## white tin (Sn), (001)-plane biaxial strain: +1.6%
WC results
product of resistivity and electron mean free path in the ab plane: 7.863 10⁻¹⁶ Ω m²
ρ$_0$ × λ (∥ c): 9.349 10⁻¹⁶ Ω m²
mean in-plane stress σ$_∥$ (positive = tensile): 1.291 GPa

## bct In, (001)-plane biaxial strain: +1%
r2SCAN results
product of resistivity and electron mean free path in the ab plane: 6.766 10⁻¹⁶ Ω m²
ρ$_0$ × λ (∥ c): 7.707 10⁻¹⁶ Ω m²

## LaCu2 (P6/mmm), +2.4% uniaxial strain along [0001]
PBEsol results
product of resistivity and electron mean free path in the ab plane: 9.602 10⁻¹⁶ Ω m²
ρ$_0$ × λ (∥ c): 16.14 10⁻¹⁶ Ω m²
E$_{strained}$ − E$_{unstrained}$: 1.866 meV per atom
stress along the uniaxial loading direction (positive for tension): 1.104 GPa

## δ-AuSn (P63/mmc)
PBEsol results
product of resistivity and electron mean free path in the ab plane: 10.33 10⁻¹⁶ Ω m²
ρ$_0$ × λ (∥ c): 11.99 10⁻¹⁶ Ω m²

## B2 AuZn (Pm$\bar{3}$m, #221), (001)-plane biaxial strain: +1.6%
revTPSS results
product of resistivity and electron mean free path in the ab plane: 8.129 10⁻¹⁶ Ω m²
ρ$_0$ × λ (∥ c): 8.091 10⁻¹⁶ Ω m²

## cubic NbC, under uniaxial strain of -0.75% in the [001] direction
PBEsol results
product of resistivity and electron mean free path in the ab plane: 7.088 10⁻¹⁶ Ω m²
ρ$_0$ × λ (∥ c): 6.972 10⁻¹⁶ Ω m²
E$_{strained}$ − E$_{unstrained}$: 1.294 meV per atom
stress along the uniaxial loading direction (positive for tension): -5.247 GPa

## ZrTaCN (P4/mmm)
r2SCAN results
product of resistivity and electron mean free path in the ab plane: 7.796 10⁻¹⁶ Ω m²
ρ$_0$ × λ (∥ c): 6.918 10⁻¹⁶ Ω m²

## NbVB (P3m1, #156), in the NbVC lattice
PBEsol results
product of resistivity and electron mean free path in the ab plane: 7.506 10⁻¹⁶ Ω m²
ρ$_0$ × λ (∥ c): 14.65 10⁻¹⁶ Ω m²

## rocksalt YS, (001)-plane biaxial strain: +0.8%
r2SCAN results
product of resistivity and electron mean free path in the ab plane: 10.19 10⁻¹⁶ Ω m²
ρ$_0$ × λ (∥ c): 9.757 10⁻¹⁶ Ω m²
E$_{strained}$ − E$_{unstrained}$: 2.232 meV per atom
mean in-plane stress σ$_∥$ (positive = tensile): 2.017 GPa

## hcp Ag (P6$_3$/mmc, #194)
WC results
product of resistivity and electron mean free path in the ab plane: 8.086 10⁻¹⁶ Ω m²
ρ$_0$ × λ (∥ c): 8.764 10⁻¹⁶ Ω m²